Relaxed structures from a DFT study of an O vacancy near the interface of Hf0.5Zr0.5O2/SiO2 on Si(001)

They can include metastable forms and reference structures, such as a clean host or a free molecule. Learned potentials proposed many of the starting structures, and made any amorphous part.

A periodic cell (H4Hf17O129Si122Zr16, charge +2), relaxed in r2SCAN:
288
Lattice="10.8885 0 0 0 10.8885 0 1.0861 -0.355 38.0228" pbc="T T T"
O 2.926 2.823 0.165
O 8.322 8.11 0.187
Si 9.483 9.249 0.255
Si 2.007 7.033 0.372
Si 4.113 9.389 0.435
Si 1.638 1.79 0.474
Si 7.198 6.974 0.488
Si 7.549 1.786 0.567
Si 9.189 3.597 0.624
Si 3.983 3.753 0.966
Si 2.845 0.069 1.633
Si 0.254 8.14 1.555
Si 8.509 0.007 1.714
Si 5.811 2.707 1.85
Si 8.305 5.401 1.814
Si 5.644 8.207 1.756
Si 0.109 2.797 1.888
Si 2.942 5.548 1.929
Si 9.774 6.819 3.025
Si 1.525 9.553 3.017
Si 4.231 1.371 3.072
Si 7.034 9.595 3.063
Si 9.781 1.311 3.211
Si 1.486 4.167 3.205
Si 4.365 6.878 3.217
Si 6.977 4.163 3.265
Si 5.649 0.036 4.447
Si 2.908 8.247 4.443
Si 8.397 8.195 4.4
Si 0.25 -0.032 4.519
Si 8.379 2.726 4.505
Si 2.905 2.763 4.464
Si 0.165 5.541 4.529
Si 5.643 5.506 4.606
Si 1.589 1.378 5.849
Si 6.991 1.39 5.832
Si 1.569 6.883 5.832
Si 9.733 9.519 5.828
Si 4.28 9.576 5.83
Si 4.252 4.107 5.861
Si 9.729 4.113 5.859
Si 7.065 6.872 5.86
Si 2.947 0.045 7.222
Si 8.368 0.015 7.158
Si 0.216 2.749 7.196
Si 5.64 2.753 7.187
Si 2.905 5.5 7.183
Si 8.384 5.477 7.226
Si 5.664 8.219 7.192
Si 11.091 8.19 7.209
Si 9.712 1.382 8.528
Si 1.565 4.141 8.544
Si 4.291 6.834 8.54
Si 4.314 1.409 8.574
Si 6.991 4.108 8.553
Si 9.746 6.836 8.585
Si 1.564 9.552 8.551
Si 7.029 9.575 8.552
Si 11.053 0.003 9.88
Si 5.694 0.052 9.914
Si 8.343 2.73 9.898
Si 2.958 2.814 9.886
Si 5.643 5.472 9.911
Si 11.096 5.468 9.931
Si 2.946 8.203 9.902
Si 8.368 8.204 9.924
Si 1.563 1.405 11.115
Si 9.682 4.107 11.236
Si 4.353 9.559 11.235
Si 7.025 1.383 11.334
Si 4.316 4.129 11.323
Si 1.583 6.843 11.262
Si 6.989 6.842 11.265
Si 9.703 9.561 11.316
Si 2.968 0.107 12.44
Si 11.059 2.678 12.47
Si 2.962 5.538 12.647
Si 8.339 5.485 12.614
Si 11.108 8.197 12.623
Si 8.326 -0.015 12.742
Si 5.677 2.751 12.704
Si 5.679 8.209 12.669
Si 1.526 4.062 13.746
Si 1.67 9.63 13.783
Si 4.281 1.327 13.971
Si 9.787 1.347 13.966
Si 9.731 6.837 13.971
Si 7.014 4.146 14.066
Si 4.252 6.943 14.077
Si 6.995 9.508 14.197
Si 2.623 2.533 15.093
Si 10.943 5.208 15.111
Si 0.558 0.204 15.203
Si 8.733 2.996 15.22
Si 5.844 5.79 15.341
Si 3.276 8.786 15.256
Si 5.088 10.419 15.29
Si 8.231 7.87 15.489
O 1.566 1.412 15.649
O 9.851 4.106 15.718
O 7.053 6.788 15.801
H 0.857 5.84 16.18
O 3.07 3.359 16.419
O 8.167 2.216 16.538
O 11.195 10.256 16.594
H 5.364 -0.033 16.688
O 5.086 5.435 16.738
O 2.475 8.638 16.71
O 8.905 8.135 16.969
Si 1.277 9.359 17.559
O 6.468 3.595 17.916
Si 7.845 2.751 18.03
Si 2.586 3.4 17.962
O 10.014 5.93 17.969
O 1.057 3.986 18.064
Si 5.29 4.678 18.14
Si 9.774 7.518 18.201
O 11.213 8.254 18.258
O 9.215 3.494 18.533
O 2.675 1.911 18.56
Si 10.496 4.517 18.625
O 3.81 4.23 18.661
O 1.976 10.26 18.707
O 7.426 1.536 18.982
O 5.911 5.62 19.307
Si 2.07 0.771 19.512
O 8.979 7.73 19.63
O 0.569 1.283 19.886
O 6.654 10.092 19.966
Si 7.527 0.559 20.245
O 10.747 4.794 20.195
O 9.122 0.258 20.414
Si 6.368 5.223 20.807
O 2.94 0.6 20.862
Si 10.38 1.033 21.035
O 7.826 4.593 21.075
Si 9.195 8.011 21.214
Hf 5.996 8.815 21.287
O 5.301 4.159 21.45
O 6.349 6.687 21.528
O 10.383 8.972 21.533
O 7.09 1.218 21.649
O 3.272 5.756 21.686
Zr 9.73 4.486 21.79
O 10.022 2.418 21.879
O 4.149 8.242 21.94
O 7.853 8.601 22.035
O 9.347 6.623 22.102
O 2.852 3.152 22.171
Si 3.907 4.361 22.205
O 1.549 7.676 22.159
O 11.024 0.289 22.333
Si 3.017 7.176 22.392
O 5.406 10.279 22.568
Hf 3.141 1.044 22.762
O 11.306 4.813 23.14
Zr 0.683 9.226 23.105
Zr 7.584 6.64 23.342
O 2.572 9.976 23.279
Hf 6.584 0.856 23.524
O 4.894 1.945 23.564
O 1.591 1.822 23.74
Hf 10.43 1.552 23.925
O 3.856 4.576 23.873
O 8.86 4.87 23.946
O 6.462 5.007 23.852
O 8.412 1.972 24.012
O 3.33 7.182 24.069
O 5.873 7.602 24.098
Zr 4.434 9.188 24.116
Hf 1.849 3.834 24.157
Zr 10.432 6.02 24.744
O 11.47 7.833 24.688
O 8.724 7.456 24.822
O 10.627 10.644 24.767
O 6.252 10.145 24.881
Zr 7.522 3.614 25.039
Hf 5.034 5.924 25.012
O 3.711 0.33 25.078
O 10.978 3.092 25.253
O 6.57 1.678 25.544
O 1.393 5.47 25.478
Zr 4.531 2.225 25.703
O 2.687 3.023 25.915
O 5.586 4.026 25.986
Hf 2.139 7.321 26.02
O 3.699 8.762 26.045
O 6.708 6.269 26.365
O 3.76 6.049 26.547
O 9.791 5.983 26.644
O 8.632 9.739 26.555
Zr 6.834 10.622 26.748
Hf 8.307 7.572 26.813
Hf 10.531 10.441 26.797
O 1.454 0.8 26.924
O 1.259 9.128 26.893
Zr 3.025 10.479 26.91
O 7.996 3.737 26.955
O 9.94 1.472 27.081
Hf 0.912 2.741 27.119
O 4.695 0.909 27.369
O 6.513 8.793 27.599
Zr 6.495 4.925 27.937
O 1.849 6.855 28.066
O 9.964 7.918 28.081
O 7.282 1.112 28.205
O 10.395 3.902 28.256
Hf 8.869 2.498 28.407
O 2.22 3.758 28.359
O 4.879 3.665 28.526
Zr 3.344 5.479 28.513
O 8.041 6.151 28.607
Hf 9.976 5.864 28.783
O 5.199 6.407 28.903
O 2.774 9.666 28.894
O 10.597 10.325 28.933
Zr 0.831 8.515 29.016
Zr 5.581 1.84 29.173
Hf 5.76 8.336 29.428
O 0.922 1.835 29.507
O 7.294 3.449 29.454
O 5.359 10.448 29.682
O 3.714 1.477 29.969
Hf 2.357 2.977 30.228
O 11.064 6.961 30.198
O 9.241 1.846 30.324
O 2.862 5.138 30.423
O 7.374 8.229 30.428
Zr 10.871 0.471 30.649
Hf 3.552 10.322 30.554
O 9.572 4.648 30.815
O 4.391 8.456 30.96
O 1.014 9.389 30.969
O 5.879 2.38 31.261
Zr 7.973 3.224 31.427
O 1.081 3.683 31.742
O 2.092 0.851 31.791
Si 10.603 4.503 32.037
Si 7.722 8.434 31.986
O 3.531 3.384 32.052
O 7.058 4.904 32.123
Hf 11.183 7.883 32.194
O 9.192 7.903 32.26
O 9.892 0.114 32.409
O 2.418 7.259 32.367
O 7.458 9.977 32.386
Si 4.898 2.722 32.452
Zr 2.514 5.225 32.511
O 7.811 1.728 32.741
O 11.241 5.832 32.691
O 6.533 7.597 32.821
O 3.5 9.941 32.858
Si 8.406 0.258 33.016
O 4.765 5.947 33.015
Hf 4.133 7.947 33.026
Si 6.417 5.942 33.15
Si 2.812 0.466 33.176
O 9.79 3.598 33.157
O 4.324 1.348 33.408
O 5.476 3.368 33.84
O 11.241 8.718 34.005
O 1.981 0.725 34.504
O 2.464 5.202 34.491
O 8.209 0.075 34.646
O 7.237 5.837 34.559
Si 4.876 2.235 34.843
Si 9.961 3.443 34.809
O 3.48 7.611 34.893
O 11.47 2.838 35.179
O 8.741 2.534 35.337
O 9.308 7.464 35.322
O 9.657 4.911 35.388
Si 10.806 8.138 35.437
O 3.45 2.586 35.491
Si 2.498 6.456 35.518
Si 7.78 1.265 35.639
O 6.121 1.575 35.595
Si 1.904 1.946 35.584
Si 8.514 6.073 35.55
O 11.885 6.993 35.826
O 10.838 9.223 36.683
O 2.939 5.877 36.986
O 7.863 6.011 37.044
O 1.889 1.313 37.066
O 8.044 0.859 37.165
H 5.823 9.594 37.228
H 10.738 3.667 37.311
O 4.12 7.883 38.01

A periodic cell (H4Hf17O129Si122Zr16, charge +2), relaxed in r2SCAN:
288
Lattice="10.8885 0 0 0 10.8885 0 1.0861 -0.355 38.0228" pbc="T T T"
Si 4.037 3.813 0.022
O 2.829 2.706 0.176
O 8.338 8.113 0.232
Si 9.476 9.272 0.236
Si 2.036 7.04 0.336
Si 1.566 1.71 0.388
Si 4.129 9.395 0.383
Si 7.538 1.799 0.539
Si 7.22 6.965 0.481
Si 9.211 3.585 0.576
Si 0.269 8.142 1.532
Si 2.838 0.046 1.599
Si 5.669 2.803 1.574
Si 3.092 5.42 1.634
Si 8.502 0.023 1.716
Si 5.652 8.201 1.734
Si 8.336 5.378 1.794
Si 0.106 2.762 1.857
Si 4.29 1.393 2.919
Si 1.606 4.154 3.009
Si 9.81 6.794 2.973
Si 1.546 9.526 2.979
Si 7.055 9.572 3.027
Si 6.925 4.095 3.114
Si 4.354 6.784 3.075
Si 9.794 1.295 3.19
Si 5.645 0.041 4.36
Si 2.954 2.737 4.359
Si 8.35 2.71 4.433
Si 0.249 5.48 4.413
Si 2.931 8.175 4.369
Si 8.426 8.163 4.365
Si 5.657 5.462 4.512
Si 0.275 10.832 4.489
Si 9.754 4.092 5.746
Si 4.304 9.543 5.73
Si 1.626 1.373 5.767
Si 6.992 1.361 5.77
Si 4.27 4.08 5.783
Si 1.587 6.837 5.764
Si 7.071 6.829 5.78
Si 9.753 9.495 5.786
Si 8.376 -0.006 7.116
Si 0.23 2.727 7.127
Si 5.651 2.73 7.142
Si 2.927 5.466 7.136
Si 5.678 8.191 7.129
Si 2.97 0.013 7.152
Si 8.411 5.447 7.155
Si 0.223 8.153 7.163
Si 4.326 1.376 8.517
Si 9.731 1.361 8.468
Si 1.575 4.111 8.487
Si 7.018 4.082 8.49
Si 4.312 6.81 8.482
Si 9.757 6.805 8.53
Si 1.588 9.527 8.489
Si 7.04 9.542 8.498
Si 11.071 -0.023 9.837
Si 2.966 2.779 9.85
Si 5.706 0.023 9.879
Si 8.363 2.705 9.866
Si 5.665 5.446 9.871
Si 11.111 5.441 9.894
Si 2.966 8.18 9.864
Si 8.38 8.172 9.89
Si 1.574 1.374 11.082
Si 9.698 4.085 11.204
Si 1.599 6.821 11.219
Si 7.002 6.813 11.233
Si 4.368 9.531 11.202
Si 7.039 1.357 11.294
Si 4.332 4.103 11.278
Si 9.719 9.536 11.271
Si 2.977 0.081 12.432
Si 11.075 2.653 12.464
Si 2.977 5.516 12.622
Si 8.351 5.455 12.61
Si 11.121 8.169 12.598
Si 8.341 -0.042 12.716
Si 5.692 2.729 12.681
Si 5.694 8.182 12.657
Si 1.542 4.048 13.726
Si 1.679 9.597 13.763
Si 9.795 1.319 13.944
Si 4.294 1.311 13.951
Si 9.748 6.813 13.951
Si 7.021 4.116 14.058
Si 4.258 6.926 14.061
Si 7.013 9.483 14.174
Si 2.636 2.528 15.102
Si 10.958 5.186 15.113
Si 0.569 0.177 15.205
Si 8.739 2.956 15.242
Si 3.286 8.778 15.266
Si 5.113 10.41 15.276
Si 5.85 5.77 15.357
Si 8.261 7.848 15.498
O 1.575 1.393 15.603
O 9.863 4.077 15.678
O 7.075 6.765 15.761
H 0.868 5.815 16.183
O 3.061 3.339 16.429
O 8.193 2.18 16.558
O 11.22 10.242 16.59
H 5.403 -0.042 16.67
O 5.091 5.447 16.748
O 2.499 8.654 16.715
O 8.928 8.113 16.964
Si 1.299 9.364 17.591
O 6.495 3.608 17.842
Si 2.59 3.389 17.991
O 10.034 5.923 17.97
Si 7.856 2.749 18.053
O 1.069 3.993 18.073
Si 5.316 4.673 18.156
Si 9.792 7.509 18.227
O 11.236 8.242 18.245
O 9.232 3.495 18.514
O 2.667 1.899 18.578
O 3.834 4.213 18.654
Si 10.509 4.519 18.666
O 1.986 10.271 18.726
O 7.396 1.571 19.023
O 5.946 5.595 19.316
Si 2.076 0.774 19.572
O 8.999 7.749 19.635
O 0.57 1.275 19.922
O 6.637 10.123 20.005
O 10.75 4.798 20.222
Si 7.512 0.587 20.298
O 9.114 0.298 20.419
Si 6.389 5.243 20.843
O 2.951 0.611 20.907
Si 10.371 1.052 21.078
O 7.843 4.599 21.086
Si 9.213 8.04 21.233
Hf 5.997 8.855 21.36
O 5.304 4.195 21.474
O 6.376 6.723 21.523
O 10.417 8.99 21.52
O 7.089 1.24 21.699
O 3.278 5.783 21.707
O 10.027 2.447 21.899
Zr 9.74 4.507 21.853
O 4.145 8.27 21.93
O 9.352 6.647 22.104
O 7.881 8.641 22.052
O 2.878 3.165 22.203
Si 3.911 4.391 22.243
O 1.553 7.697 22.192
O 10.99 0.303 22.377
Si 3.026 7.206 22.419
O 5.39 10.328 22.622
Hf 3.171 1.073 22.83
Zr 0.685 9.247 23.142
O 11.32 4.825 23.179
O 2.569 9.999 23.315
Zr 7.602 6.687 23.377
Hf 6.588 0.889 23.597
O 4.911 1.987 23.635
O 1.596 1.839 23.763
O 3.852 4.622 23.9
O 6.475 5.057 23.856
Hf 10.436 1.573 23.988
O 8.417 2.009 24.042
O 8.873 4.904 23.962
O 3.348 7.224 24.093
O 5.883 7.656 24.087
Hf 1.861 3.848 24.22
Zr 4.43 9.232 24.177
O 11.484 7.854 24.72
O 10.627 -0.227 24.801
Zr 10.443 6.044 24.796
O 8.741 7.493 24.847
O 6.25 10.181 24.938
Hf 5.044 5.963 25.028
O 3.715 0.358 25.112
Zr 7.525 3.651 25.072
O 10.996 3.105 25.304
O 1.405 5.494 25.518
O 6.592 1.707 25.605
Zr 4.551 2.244 25.813
O 2.703 3.039 25.961
O 5.597 4.063 25.972
Hf 2.154 7.34 26.069
O 3.711 8.785 26.092
O 6.714 6.298 26.366
O 3.776 6.064 26.572
O 8.625 9.769 26.598
O 9.788 6.009 26.673
Zr 6.821 -0.233 26.827
Hf 10.527 10.464 26.845
O 1.457 0.809 26.931
Hf 8.304 7.607 26.85
O 1.263 9.139 26.935
O 7.998 3.765 26.985
Zr 3.023 10.495 26.969
O 9.932 1.494 27.124
Hf 0.919 2.746 27.206
O 4.718 0.887 27.419
O 6.52 8.801 27.634
Zr 6.491 4.942 27.944
O 1.88 6.879 28.111
O 9.955 7.935 28.121
O 7.287 1.146 28.267
O 10.391 3.938 28.281
O 2.239 3.763 28.409
Hf 8.875 2.524 28.471
O 4.902 3.637 28.47
Zr 3.343 5.479 28.552
O 8.018 6.186 28.617
Hf 9.949 5.877 28.83
O 5.202 6.402 28.929
O 10.602 10.352 28.945
O 2.769 9.709 28.953
Zr 11.708 8.532 29.056
Zr 5.611 1.892 29.29
O 0.905 1.876 29.453
O 7.277 3.474 29.494
Hf 5.772 8.329 29.463
O 5.406 10.463 29.73
O 3.734 1.502 29.986
O 11.064 6.947 30.219
Hf 2.352 2.955 30.297
O 9.241 1.893 30.373
O 2.925 5.087 30.465
O 7.373 8.194 30.47
Hf 3.601 10.359 30.592
Zr 10.875 0.503 30.676
O 9.524 4.694 30.818
O 4.406 8.466 30.98
O 0.912 9.381 30.986
O 5.818 2.553 31.381
Zr 7.901 3.266 31.495
O 1.979 0.885 31.704
O 1.032 3.705 31.723
Si 10.56 4.526 32.032
Si 7.698 8.432 32.03
O 3.472 3.372 32.216
O 7.08 4.976 32.194
Hf 11.149 7.876 32.21
O 2.381 7.235 32.346
O 9.161 7.885 32.319
O 9.871 0.128 32.408
O 7.446 9.986 32.381
Zr 2.494 5.195 32.54
Si 4.822 2.633 32.671
O 11.202 5.831 32.723
O 7.782 1.736 32.76
O 3.237 9.865 32.788
O 6.497 7.632 32.878
Si 8.385 0.268 33.014
Hf 4.053 7.974 33.024
Si 2.772 0.5 33.089
O 4.281 1.15 33.078
O 4.725 5.971 33.063
O 9.756 3.609 33.153
Si 6.368 5.981 33.198
O 5.413 3.357 34.03
O 11.21 8.721 34.022
O 1.93 0.79 34.41
O 2.406 5.223 34.518
O 8.214 0.073 34.643
O 7.165 5.863 34.629
Si 9.974 3.457 34.797
O 3.4 7.655 34.908
O 11.489 2.896 35.171
O 8.791 2.529 35.367
O 9.634 4.927 35.376
O 9.256 7.487 35.363
Si 10.759 8.152 35.439
Si 1.925 1.964 35.525
O 3.45 2.578 35.492
Si 8.487 6.075 35.55
Si 2.432 6.49 35.509
Si 7.816 1.261 35.649
Si 5.083 2.838 35.565
O 6.211 1.639 35.712
O 11.822 7.011 35.877
O 10.799 9.254 36.682
O 1.816 1.258 36.995
O 2.895 5.897 36.969
O 8.199 0.766 37.141
O 7.87 5.987 37.069
H 5.865 9.615 37.201
H 10.815 3.681 37.294
O 4.137 7.897 37.961

A periodic cell (H4Hf17O129Si122Zr16, charge +1, net moment 1 μB), relaxed in r2SCAN:
288
Lattice="10.8885 0 0 0 10.8885 0 1.0861 -0.355 38.0228" pbc="T T T"
O 2.916 2.803 0.111
O 8.324 8.112 0.177
Si 9.474 9.263 0.271
Si 2.022 7.035 0.404
Si 4.107 9.394 0.447
Si 1.661 1.804 0.472
Si 4.096 3.886 0.546
Si 7.2 6.979 0.498
Si 7.49 1.816 0.618
Si 9.178 3.584 0.635
Si 2.848 0.077 1.644
Si 0.25 8.144 1.558
Si 8.489 0.02 1.716
Si 5.703 2.753 1.819
Si 8.302 5.397 1.817
Si 3.002 5.489 1.845
Si 5.641 8.202 1.763
Si 0.119 2.798 1.883
Si 9.78 6.806 3.023
Si 1.531 9.549 3.015
Si 4.266 1.358 3.069
Si 7.04 9.582 3.068
Si 9.79 1.308 3.202
Si 6.956 4.135 3.237
Si 1.533 4.179 3.157
Si 4.352 6.843 3.187
Si 5.64 0.013 4.441
Si 2.921 2.751 4.433
Si 2.914 8.225 4.427
Si 8.405 8.18 4.397
Si 0.256 -0.037 4.513
Si 8.375 2.719 4.484
Si 0.189 5.516 4.501
Si 5.648 5.494 4.587
Si 1.6 1.38 5.83
Si 6.991 1.376 5.815
Si 4.253 4.098 5.843
Si 9.734 4.104 5.836
Si 1.569 6.869 5.817
Si 7.064 6.858 5.849
Si 9.737 9.513 5.822
Si 4.287 9.551 5.823
Si 8.368 0.01 7.147
Si 2.951 0.035 7.203
Si 0.219 2.74 7.18
Si 5.642 2.744 7.171
Si 2.909 5.49 7.169
Si 8.389 5.465 7.21
Si 0.206 8.18 7.197
Si 5.665 8.2 7.188
Si 9.717 1.373 8.515
Si 1.567 4.131 8.531
Si 6.996 4.096 8.538
Si 4.294 6.818 8.533
Si 1.569 9.544 8.538
Si 7.032 9.565 8.541
Si 4.317 1.398 8.559
Si 9.747 6.825 8.572
Si 5.696 0.042 9.902
Si 11.057 -0.007 9.869
Si 8.347 2.72 9.886
Si 2.96 2.802 9.874
Si 5.646 5.457 9.902
Si 11.099 5.459 9.919
Si 2.95 8.193 9.892
Si 8.371 8.194 9.913
Si 1.565 1.395 11.106
Si 9.684 4.098 11.227
Si 4.354 9.551 11.227
Si 7.028 1.374 11.323
Si 4.319 4.117 11.314
Si 1.585 6.835 11.253
Si 6.991 6.832 11.255
Si 9.706 9.551 11.306
Si 2.969 0.099 12.433
Si 11.061 2.67 12.463
Si 2.964 5.528 12.638
Si 8.341 5.476 12.605
Si 11.111 8.188 12.615
Si 8.329 -0.023 12.733
Si 5.68 2.741 12.696
Si 5.68 8.199 12.659
Si 1.528 4.053 13.741
Si 1.67 9.622 13.78
Si 4.283 1.319 13.964
Si 9.788 1.34 13.961
Si 9.732 6.828 13.965
Si 7.016 4.138 14.06
Si 4.254 6.934 14.071
Si 6.997 9.499 14.187
Si 2.626 2.525 15.088
Si 10.943 5.198 15.104
Si 0.561 0.199 15.198
Si 8.735 2.99 15.214
Si 5.848 5.783 15.333
Si 3.279 8.779 15.251
Si 5.091 10.41 15.281
Si 8.232 7.862 15.481
O 1.57 1.405 15.652
O 9.853 4.099 15.723
O 7.055 6.779 15.806
H 0.853 5.83 16.178
O 3.074 3.346 16.421
O 8.171 2.214 16.541
O 11.199 10.256 16.597
H 5.364 -0.045 16.683
O 5.092 5.427 16.736
O 2.482 8.639 16.714
O 8.906 8.129 16.967
Si 1.281 9.358 17.556
O 6.476 3.594 17.93
Si 7.852 2.748 18.03
Si 2.591 3.394 17.96
O 10.016 5.928 17.98
O 1.063 3.983 18.071
Si 5.294 4.676 18.138
Si 9.777 7.518 18.197
O 11.217 8.253 18.259
O 9.221 3.489 18.541
O 2.675 1.908 18.572
Si 10.501 4.514 18.626
O 3.815 4.224 18.662
O 1.974 10.255 18.716
O 7.434 1.534 18.987
O 5.908 5.619 19.311
Si 2.069 0.767 19.518
O 8.984 7.735 19.632
O 0.567 1.279 19.896
O 6.652 10.096 19.976
O 10.75 4.788 20.2
Si 7.526 0.563 20.253
O 9.12 0.258 20.432
Si 6.367 5.224 20.81
O 2.936 0.599 20.872
Si 10.38 1.034 21.047
O 7.825 4.595 21.082
Si 9.197 8.012 21.216
Hf 5.996 8.816 21.295
O 5.3 4.162 21.458
O 6.349 6.689 21.531
O 10.383 8.973 21.544
O 7.085 1.224 21.655
O 3.272 5.759 21.692
Zr 9.731 4.487 21.793
O 10.023 2.419 21.889
O 4.148 8.245 21.942
O 7.855 8.601 22.038
O 9.347 6.624 22.103
O 2.852 3.155 22.179
Si 3.906 4.364 22.212
O 1.549 7.679 22.167
O 11.023 0.291 22.346
Si 3.018 7.18 22.399
O 5.408 10.281 22.576
Hf 3.14 1.047 22.771
O 11.305 4.813 23.149
Zr 0.682 9.228 23.116
Zr 7.585 6.642 23.347
O 2.572 9.978 23.288
Hf 6.584 0.86 23.533
O 4.894 1.948 23.572
O 1.591 1.825 23.748
Hf 10.43 1.554 23.939
O 3.854 4.582 23.879
O 6.462 5.011 23.856
O 8.412 1.974 24.019
O 8.86 4.873 23.953
O 3.332 7.187 24.075
O 5.875 7.607 24.101
Zr 4.435 9.192 24.124
Hf 1.849 3.837 24.168
O 11.47 7.834 24.695
Zr 10.431 6.022 24.755
O 8.723 7.459 24.828
O 10.626 10.646 24.778
O 6.251 10.151 24.89
Zr 7.521 3.619 25.048
Hf 5.036 5.928 25.02
O 3.71 0.333 25.084
O 10.98 3.094 25.265
O 1.394 5.473 25.485
O 6.57 1.683 25.552
Zr 4.532 2.225 25.718
O 2.689 3.025 25.923
O 5.585 4.03 25.988
Hf 2.14 7.323 26.03
O 3.7 8.766 26.052
O 6.709 6.272 26.37
O 3.761 6.053 26.552
O 8.63 9.743 26.563
O 9.791 5.988 26.651
Hf 8.307 7.576 26.823
Hf 10.529 10.443 26.813
Zr 6.831 10.626 26.762
O 1.454 0.801 26.928
O 1.259 9.131 26.899
Zr 3.024 10.48 26.921
O 7.996 3.742 26.96
O 9.938 1.474 27.09
Hf 0.914 2.743 27.137
O 4.698 0.907 27.375
O 6.508 8.797 27.605
Zr 6.496 4.928 27.947
O 1.854 6.861 28.073
O 9.964 7.924 28.087
O 7.283 1.118 28.213
O 10.395 3.909 28.261
Hf 8.87 2.504 28.422
O 2.224 3.762 28.365
O 4.883 3.666 28.526
Zr 3.346 5.483 28.527
O 8.04 6.16 28.613
Hf 9.976 5.869 28.799
O 5.203 6.409 28.908
O 2.774 9.673 28.9
O 10.598 10.33 28.942
Zr 0.832 8.519 29.029
Zr 5.584 1.846 29.192
Hf 5.758 8.342 29.44
O 0.922 1.843 29.502
O 7.296 3.455 29.461
O 5.362 10.458 29.691
O 3.713 1.485 29.968
Hf 2.355 2.984 30.242
O 11.069 6.964 30.2
O 9.248 1.855 30.33
O 2.86 5.142 30.426
O 7.373 8.242 30.434
Hf 3.552 10.329 30.565
Zr 10.877 0.48 30.662
O 9.574 4.661 30.813
O 4.386 8.461 30.958
O 1.014 9.396 30.975
O 5.872 2.394 31.271
Zr 7.973 3.233 31.447
O 1.076 3.689 31.747
O 2.09 0.863 31.788
Si 10.599 4.511 32.043
Si 7.723 8.437 31.995
O 3.531 3.394 32.055
O 7.051 4.912 32.123
Hf 11.185 7.893 32.216
O 9.194 7.9 32.252
O 9.893 0.122 32.411
O 2.417 7.266 32.371
O 7.465 9.979 32.4
Si 4.893 2.724 32.47
Zr 2.514 5.23 32.534
O 7.809 1.726 32.732
O 11.24 5.84 32.694
O 6.53 7.602 32.821
O 3.494 9.952 32.846
Si 8.409 0.263 33.032
O 4.761 5.957 33.019
Hf 4.127 7.955 33.044
Si 2.81 0.48 33.18
O 9.774 3.607 33.152
Si 6.414 5.947 33.159
O 4.318 1.356 33.41
O 5.47 3.376 33.852
O 11.226 8.741 34.008
O 1.966 0.724 34.498
O 2.463 5.223 34.498
O 7.237 5.844 34.558
O 8.217 0.09 34.658
Si 9.948 3.448 34.816
Si 4.867 2.253 34.871
O 3.47 7.625 34.892
O 11.454 2.832 35.165
O 8.711 2.552 35.319
O 9.298 7.477 35.305
O 9.659 4.925 35.374
Si 10.791 8.157 35.447
O 3.42 2.599 35.466
Si 2.489 6.473 35.54
O 6.11 1.554 35.582
Si 1.886 1.939 35.596
Si 8.513 6.084 35.559
Si 7.774 1.273 35.663
O 11.87 7.006 35.803
O 10.829 9.236 36.688
O 2.918 5.901 36.996
O 7.869 6.024 37.044
O 1.877 1.298 37.064
O 8.046 0.879 37.179
H 5.829 9.601 37.244
H 10.718 3.642 37.312
O 4.113 7.898 37.995
